* zinc telluride (R-3m), 2D sheet, 2 monolayers: rVV10 average electron effective mass 0.07 mₑ
* Li3O3PS (Cm): TASK average electron effective mass 0.69 mₑ
* aluminium trichloride (R-3), 2D sheet, 3 monolayers: r2SCAN+rVV10 average electron effective mass 1.30 mₑ
* Sc5AgSeS7 (R3m): N12 average electron effective mass 0.66 mₑ
* CrAsTe (P213): DFT-LDA average electron effective mass 0.34 mₑ
* CaS3SeSr (Aem2): GLLB-SC average electron effective mass 0.50 mₑ
* HfS3SeZr (C2/m): MGGAC (remark: doubtful) average electron effective mass 0.64 mₑ
* Ca2Li8AsP3 (Pm): LMBJ (remark: doubtful) average electron effective mass 0.51 mₑ
* Ga2SeTe (P6_3mc), 2D sheet, 1-layer: DFT-LDA average electron effective mass 0.15 mₑ
* KLiO4Se (Imm2): r2SCAN+D3(BJ)-ATM average electron effective mass 0.63 mₑ
* Sc2S2BrI (Pmm2): r2SCAN+rVV10 (remark: doubtful) average electron effective mass 1.76 mₑ
* SrPb2O2Cl2 (C2/m): TASK average electron effective mass 0.70 mₑ